hydroxylated monoclinic HfO2(-111), with 2.3 terminal OH and 2.3 bridging OH per nm², band of the antisymmetric In-C stretch of CH3 bonded to In (one mode per cell) at the reacting site after the step O-H* + InMe3 → O-InMe2* + CH4, 1.3 nm² cell by PBEsol (remark: not checked against measurements; another conformer than in r2SCAN+rVV10; noisy force constants; the product may have lower forms; rough, from few k-points) -> integrated IR absorption intensity per cell, summed over both in-plane polarisations 90 km/mol
clean GaN(11-20), neutral Ca atom on Ga's site, 1.14 nm² cell by r²SCAN+rVV10 (remark: this method missed its lab check; includes a rearrangement of the surface) -> E_seg from atomic layer 5 to the outermost atomic layer (negative if favourable) -2.63 eV
gaseous Mn(EtCp), name: (ethylcyclopentadienyl)manganese by binary-encounter-Bethe (BEB) theory on G0W0 levels//ωB97X-D3(BJ) (remark: not checked against measurements) -> total electron-impact ionization cross section Q_ion(50 eV) 20.7 Å², total electron-impact ionization cross section Q_ion(70 eV) 21.7 Å², total electron-impact ionization cross section Q_ion(100 eV) 21.1 Å², total electron-impact ionization cross section Q_ion(200 eV) 16.9 Å², total electron-impact ionization cross section Q_ion(500 eV) 10.0 Å², total electron-impact ionization cross section Q_ion(1000 eV) 6.14 Å²
amorphous SiO2 with 4.1 OH per nm², Cl atom (in a molecule with no bond to the surface; bonded to W; one of 6 alike) of intact adsorbed WCl6, coverage 0.69 per nm² by r²SCAN ΔSCF on r²SCAN+rVV10 geometries (remark: its lab check passed, but had no case like this; one small patch, and a learned potential made the glass; the surface is metastable, as it has a lower form; less sure, as electrons probably drifted into a level that the hole pulls down) -> binding energy Eb of the chlorine 2p3/2 level with respect to the vacuum level of the surface without adsorbates (calibrated to one measured line) 205.28 eV
NiF2(110) facet, reaction Ni(C2H5)* + F* → Ni vacancy + NiF(C2H5)(g) at a top Ni atom (originally bonded to 5 F), 1.20 nm^2 surface supercell by HSE06-D3(BJ)//r²SCAN+rVV10 (remark: not checked against measurements; another spin state is close in energy) -> E_des(etch product) 4.13 eV
c-In2O3, N-Zn pair (N_O–Zn_In), charge +4, C1 symmetry, local vibrational mode: the highest of 4 found about its light atoms by PBEsol at r²SCAN's lattice (remark: its lab check passed, but had no case like this; the defect has a further local mode, which wasn't calculated) -> harmonic vibrational frequency 1325 cm-1
wz-Al0.75Sc0.25N:Mg,Zr with 8.33% Mg and 8.33% Zr as percentages of all cation sites, fully relaxed, one Al28Sc12Zr4Mg4N48 SQS, lowest unconstrained polarization switching pathway found for 48 f.u. by HSE06 on r²SCAN+rVV10 geometries -> calculated Eg (at the transition state) 2.56 eV
m-ZrO2, F-Ga pair (F_O–Ga_Zr), charge 0, on the O site with 3 Zr at 2.05 to 2.16 Å, atom: Zr with 6 O at 2.04 to 2.25 Å and 1 F at 2.19 Å, 2.2 Å from the defect by HSE06 ΔSCF on r²SCAN geometries (remark: such values missed their lab check, which had only other elements) -> Zr 3d XPS chemical shift relative to the defect-free host 0.30 eV
adatom-reconstructed clean Ge(111)-2×2, reaction Si4H10(g) → Si2H5* + Si2H5* (dissociative adsorption; Si2H5 goes to the Ge rest atom and Si2H5 to the Ge adatom) at an adatom and the nearest rest atom (bare Ge and bare Ge), periodic surface cell, 1.66 nm² by RPBE//r²SCAN+rVV10 (remark: r2SCAN+rVV10 missed its lab check on barriers) -> barrier height referenced to the adsorbed state 0.88 eV, ETS − E(separated reactants) 1.23 eV, energy barrier of the reverse step 1.57 eV, max(Ej − Ei) over all states i and later states j of the reaction path 1.23 eV
TiSi in Pnma, Sc diffusing by the vacancy mechanism, replacing titanium, paired with a titanium vacancy, axes b < c < a, rich limits from the pure elements or spontaneous vacancy formation, competing compounds not considered by RPBE on r²SCAN geometries (remark: the same calculation in r2SCAN missed its lab check; diffusion in real samples may be far faster) -> diffusion activation energy at the equilibrium vacancy concentration under Ti-rich conditions 6.07 eV, diffusion activation energy at the equilibrium vacancy concentration under Si-rich conditions 4.59 eV
gas-phase dissociative ionization e⁻ + MoCl(NMe2) → MoCl + NMe2⁺ (rearranged) + 2 e⁻ by B2GP-PLYP-D3(BJ)//ωB97X-D3(BJ) (remark: not checked against measurements) -> thermochemical threshold Eth(0 K) 8.88 eV
C on O's site near the interface of amorphous Al2O3 on β-Ga2O3(-201), 3.4 Å deep, β-Ga2O3 side of interface 1 by HSE06 (remark: one site in one model; includes a wider rearrangement of the stack; an unsure charge correction; its depth differs with its charge; this method missed its lab check) -> (+4/+2) charge-state transition level above the valence-band edge of β-Ga2O3 2.85 eV
BeTe in F-43m, under (111)[11-2] shear, all other stress components relaxed by r²SCAN -> Cauchy shear stress at 1.4% shear strain 0.50 GPa, Cauchy shear stress at 3.5% shear strain 1.19 GPa, Cauchy shear stress at 7% shear strain 2.25 GPa, Cauchy shear stress at 10.5% shear strain 3.16 GPa, Cauchy shear stress at 14% shear strain 3.94 GPa, Cauchy shear stress at 17.5% shear strain 4.59 GPa
sinoite (Si2N2O), Cr atom occupying a Si lattice site (Cr_Si), charge 0, spin 1, about C1 symmetry, nucleus: Si with 1 O at 1.62 Å and 3 N at 1.71 to 1.73 Å, 2.98 Å from the atom with the most spin, mean of 3 alike by PBEsol on HSE06 geometries (remark: the isotropic part lacks core polarization) -> isotropic part of the ²⁹Si hyperfine tensor -13.5 MHz, b(²⁹Si) (A∥ = a + 2b) -1.05 MHz
cubic diamond (C), Al-H pair (Al_C–H_i), N↑ − N↓ equivalent to 0 μB at q = 0 and 1 μB at q = -1 by DD-r²SCAN (remark: the pair isn't bound at some charges; such values missed their lab check) -> vertical defect-to-conduction-band transition energy, initial charge -1 2.98 eV, vertical emission energy for radiative capture of a hole by the defect in charge state -1 2.60 eV
amorphous InZnO_x (In/Zn = 1/5), O atom (bonded to 1 In and 3 Zn; 3.37 Å from the defect) at interstitial H (charge -1; as a hydroxyl; nearest metals Zn at 2.5 Å, Zn at 2.6 Å, Zn at 2.6 Å, Zn at 2.7 Å and In at 2.7 Å) by LAK on r²SCAN geometries (remark: such values missed their lab check; a learned potential made the glass; it may ionize in a larger cell; metals trap two of the electrons, and in HSE06 such forms are almost never as stable as charge +1; includes a lasting rearrangement of the glass) -> ¹⁷O quadrupolar coupling constant C_Q 3.96 MHz